Simulation summary

Crystal	System	Method	Remark	Result
an intermediate of the gas-phase reaction Ru(EtCp)(dmpd) + Si(NH2)4 → Ru(dmpd)(NH2) + Si(NH2)3(cyclo[C(CH2CH3)CHCHCHCH])	singlet, with both the old and the new bonds; second reactant: a molecular model of an amino group; surface modeled: silicon nitride; dmpd: 2,4-dimethylpentadienyl	ωB97X-D3(BJ)	-	Ru-C internuclear distance for the bond broken in going from reactants to products 2.21 Å; Ru-C Mayer bond order (bond broken by the reaction) 1.15; Si-N internuclear distance for the bond broken in going from reactants to products 1.95 Å; Si-N Mayer bond order (bond broken by the reaction) 0.77; Ru–N distance (bond formed in the reaction) 2.09 Å; MBO(Ru–N) for the bond formed during the reaction 0.56
α-aluminum(III) oxide	defect pair of lanthanum replacing aluminum and lanthanum replacing aluminum, charge +1, spin 1/2, about C1 symmetry, nucleus: O with 2 Al at 1.88 to 1.94 Å and 2 La at 2.20 to 2.41 Å, 2.16 Å from the atom with the most spin	DD-PBE0 on HSE06 geometries	-	¹⁷O Fermi contact term -74.9 MHz; ¹⁷O anisotropic HFCC A_aniso (A∥ = A_iso + 2A_aniso) -67.0 MHz; CQ(¹⁷O) -6.56 MHz; integrated spin magnetization in the atom's Voronoi volume 0.394 electrons
amorphous SiO₂ slab bearing 4.1 OH per square nanometer of surface	band of the N-C stretch of CH2 bonded to C and N (mixed with the N-C stretch of CH3 bonded to N; C-C stretch of CH3 bonded to C; the 2nd highest in wavenumber of 3 such; one mode per cell) at the reacting site before the step O-H* + O-Hf(NEtMe)3* → (O)2Hf(NEtMe)2* + HNEtMe (earlier: Hf(NEtMe)4 binds at O-H and loses NEtMe as HNEtMe), 1.5 nm² supercell	r²SCAN+rVV10	one small patch, and a learned potential made the glass	mean bond length ⟨r⟩ of the stretching bonds 1.457 Å; bond-parallel Cartesian force constant k∥ between the two bonded atoms 18.6 eV/Å²; weight of the assigned motion in the band 32 %
In at the Σ11 (113)[1-10] symmetric tilt grain boundary in bcc Mo	one solute atom per 0.99 nm²	RPBE	the same calculation in r2SCAN missed its lab check	E_seg at the most favorable segregation site, relative to a substitutional site in bulk Mo (negative if bound) -1.50 eV